Simulation summary

## Cu2ZnSnS4 (I-42m), +1.5% uniaxial strain along [100]
PET-OMat-S (machine-learned potential) results
lowest optical phonon at the zone centre (negative if imaginary): 72.54 cm⁻¹

## Al2AsSb (P3m1)
GGA-PBEsol results
lowest optical phonon at the zone centre (negative if imaginary): 51.80 cm⁻¹
mean lattice thermal conductivity at 300 K: 28.57 W/(m K)
lattice thermal conductivity across the c axis at 300 K: 32.01 W/(m K)
lattice thermal conductivity along the c axis at 300 K: 21.70 W/(m K)
mean lattice thermal conductivity at 300 K with a single isotope of each element: 28.95 W/(m K)

## monoclinic Ag$_2$PbSiSTe$_3$ (No. 8)
MACE-MPA-0 (machine-learned potential) results
lowest optical phonon at the zone centre (negative if imaginary): 13.57 cm⁻¹

## tetragonal ZnCu$_3$V$_2$ (No. 123)
PET-OMAD-S (machine-learned potential) results
lowest optical phonon at the zone centre (negative if imaginary): 98.31 cm⁻¹

## GaAl2BP4 (R3m), +2.4% biaxial strain in the (0001) plane, other dimensions held
r²SCAN results
lowest optical phonon at the zone centre (negative if imaginary): 81.81 cm⁻¹

## cubic SiTe$_2$ (No. 227)
GGA-PBEsol results
lowest optical phonon at the zone centre (negative if imaginary): 25.81 cm⁻¹

## monoclinic TaLaCa$_2$O$_6$ (No. 12)
r²SCAN results
lowest optical phonon at the zone centre (negative if imaginary): -37.41 cm⁻¹
mean electronic relative permittivity: 4.116
long-wavelength refractive index (mean over directions): 2.029

## tetragonal Mn$_2$CoFe$_3$ (No. 123), at 5 GPa
GGA-PBEsol results
remark: doubtful
lowest optical phonon at the zone centre (negative if imaginary): 131.8 cm⁻¹

## rhombohedral GaAl$_3$P$_2$Bi$_2$ (No. 160), -1.5% (0001) biaxial strain
SG4 results
lowest optical phonon at the zone centre (negative if imaginary): 19.84 cm⁻¹

## monoclinic Y$_6$N$_3$S$_2$O (No. 12)
SevenNet-l3i5 (machine-learned potential) results
lowest optical phonon at the zone centre (negative if imaginary): 100.2 cm⁻¹

## orthorhombic GaZnNi (No. 74)
PET-OMat-S (machine-learned potential) results
lowest optical phonon at the zone centre (negative if imaginary): 98.70 cm⁻¹

## rhombohedral YAg$_2$NaCl$_6$ (No. 148)
r²SCAN results
lowest optical phonon at the zone centre (negative if imaginary): 32.60 cm⁻¹
mean electronic relative permittivity: 3.023
long-wavelength refractive index (mean over directions): 1.739
birefringence (extraordinary less ordinary index): -0.152